Calculated properties

When a Ga atom (bonded to 5 O; 3.75 Å from the defect) at an O vacancy holding two H (charge 0; as two H on metals; the missing O was bonded to 2 Ga and 1 Zn; nearest metals Ga at 1.7 Å, Ga at 1.9 Å, Zn at 2.0 Å, Zn at 3.0 Å and Ga at 3.1 Å) in amorphous Ga-Zn oxide (Ga:Zn = 2:1) is calculated with DFT-r2SCAN (remark: not checked against measurements; a learned potential made the glass; with the core hole its sign may differ), the Ga 1s binding energy shift in the initial-state approximation, relative to the Ga mean in the pristine film is 0.17 eV and the initial-state Ga 1s core-level binding energy shift relative to the same atom in the defect-free structure is 0.00 eV.
We ran DFT-r2SCAN on a Ga atom (bonded to 4 O; 3.70 Å from the defect) at interstitial H (charge +1; as a hydroxyl; nearest metals Ga at 2.4 Å, Zn at 2.7 Å, Ga at 2.8 Å, Zn at 2.8 Å and Ga at 3.4 Å) in Ga-Zn-O in the amorphous phase (Ga:Zn at. ratio 1:1) (remark: not checked against measurements; a learned potential made the glass; without the cell's charged background, about 0.2 eV higher per unit of positive charge; with the core hole its sign may differ) and found that its Ga 1s binding energy shift in the initial-state approximation, relative to the Ga mean in the pristine film is 0.28 eV and its initial-state Ga 1s core-level binding energy shift relative to the same atom in the defect-free structure is 0.15 eV.